Calculated properties

YAsO3 (space group P21/m)
functional: r2SCAN
E above hull: 88 meV atom⁻¹
atomization energy per atom: 5.68 eV/atom
density: 5.60 g/cm3

SrScIn4O8 (space group R3m)
functional: r2SCAN
absorptive part of the interband relative permittivity at 3 eV: 0.89
absorptive part of the interband relative permittivity at 5 eV: 2.7